DFT results

Task: estimate the Boltzmann equation in r2SCAN result for Ac2MnO5 in Pnma (remark: without scattering by spins).
Answer: κL,max/κL,min (r2SCAN, 300 K) 1.98, lattice thermal conductivity along the least conductive direction at room temperature (r2SCAN) 1.22 W/mK and isotropic average of the lattice thermal conductivity tensor at room temperature (Boltzmann transport, r2SCAN meta-GGA) 1.76 W/mK

Q: What does HSE give for Na2MgSnS4 in P2/m?
A: The position of the strongest Raman peak above 50 cm⁻¹ (HSE06) is 314 cm^-1, the absolute Raman efficiency of the dominant line above 50 cm⁻¹ at the HSE06 level is 1158.9 10⁻⁹ per cm and steradian, the HSE06 differential Raman cross section per unit volume summed over all non-LO lines above 50 cm⁻¹ is 1400.2 10⁻⁹ per cm and steradian, the integrated intensity of the strongest Raman mode normalized to the total spectral area, calculated with HSE06 is 83 % and the maximum phonon frequency ω_max at Γ (HSE06, no NAC) is 332 cm^-1.

Q: What does r²SCAN give for the (001) surface of Sc3NSe3 in Pnma?
A: The surface energy γ is 0.4 J/m2.

Task: estimate the rev-vdW-DF2 result for ZrSb in Cmcm.
Answer: E_f -0.7 eV/atom

Task: estimate the r²SCAN result for NbVCr in Imma.
Answer: atomic volume 14 Å3/atom

Task: estimate the r²SCAN result for InIr2O6 in P21/m.
Answer: atomic volume 11 Å3/atom

Task: estimate the r²SCAN result for CaAgSi2 in Cmcm.
Answer: net magnetic moment μ 0.0 μB/atom

Q: What does r²SCAN give for AgCu2PS4 in Pmn21?
A: The ρ_calc is 4.43 g/cm³, the E_hull (compound itself excluded from the hull) is -2 meV/atom and the cohesion energy is 3.57 eV/atom.